DFT results

[HSE06 on r2SCAN+rVV10 geometries] freestanding (100)-oriented antipolar Pbca Hf0.5Zr0.5O2 thin film with a thickness of 8 cation layers, bare slab with cations ordered in alternating Hf and Zr planes, Miller indices for a 10.0 × 5.2 × 5.1 Å cell (remark: not checked against measurements): E_surf (mean of both faces) = 1.8 J m⁻², total energy relative to the bulk m-phase (P21/c) = 436.4 meV per cation, parent-crystal ΔE vs. bulk monoclinic (P21/c) = 55.4 meV per cation, abs(E_vac(top face) − E_vac(bottom face)) = 0.00 eV
[r2SCAN+rVV10] slab model of the tetragonal ZrO2 (001) surface (P42/nmc, free-standing, 6 cation layers), 1 O replaced with 1 NH per face per 26 Å² surface unit cell, indices based on a 3.6 × 3.6 × 5.2 Å unit cell (remark: not checked against measurements): E_surf (mean of both faces, relative to the crystal and free NH3 and H2O at 0 K) = 2.3 J m⁻², E_rel w.r.t. bulk monoclinic P21/c, NH3(g) and H2O(g) at 0 K = 684.1 meV per cation, parent-crystal ΔE vs. bulk monoclinic (P21/c) = 60.9 meV per cation, E(products) − E(reactants) per O replaced by NH when the bare slab reacts with NH3 and liberates H2O = 1.080 eV